Ba2Au4Ga3Bi (P-4m2) by r²SCAN => ε′(633 nm) -8.7, imaginary part of the dielectric constant at a wavelength of 633 nm 20